formula & symmetry & functional & remark & result \\
\hline
ErO(SeH) & P4/nmm & r²SCAN+rVV10 & 4f levels left out & calculated minimum direct band gap 2.76 eV \\
WCo$_4$IrB$_2$ & P2$_1$/m & r2SCAN meta-GGA & - & cell volume per atom 10.3 Å³ per atom \\
Al$_2$HfSe$_5$ & P$\bar{3}$m1 & r²SCAN+rVV10 & - & mass per unit volume 5.20 g/cm^3; energy above the convex hull of competing phases 106 meV atom⁻¹; cohesive energy (E$_{coh}$) 4.56 eV/atom; electronic density of states at the Fermi level N(E$_F$) 0.15 per eV per atom \\
Zr2WN4 & P-3c1 & r2SCAN meta-GGA & - & cell volume per atom 12.2 Å³ per atom \\
MnFe$_2$N$_3$ & Imm2 & r2SCAN meta-GGA & - & site magnetic moment (max.) 3.08 μ_B; saturation magnetization 0.00 T; abs((N_↑ − N_↓)/(N_↑ + N_↓)) at E$_F$ 0.00 %; FM stabilisation energy against the most favourable competing order -220 meV per magnetic atom \\
BeMnO$_2$ & Pca2$_1$ & r²SCAN+U & - & E$_{form}$ -2.45 eV/atom \\
Y$_2$Cu$_2$MgS$_5$ & Cmcm & r2SCAN meta-GGA & - & cell volume per atom 20.7 Å³ per atom \\
SrBiMnFeO$_6$ & R3 & classical Monte Carlo in a field (on HSE06's couplings and r²SCAN+U's moments) & - & maximum volumetric magnetic entropy change for a field change of 5 T 33 mJ/(cm³ K); peak magnitude of ΔS$_M$ for μ₀ΔH = 5 T 4.7 J/(kg K) \\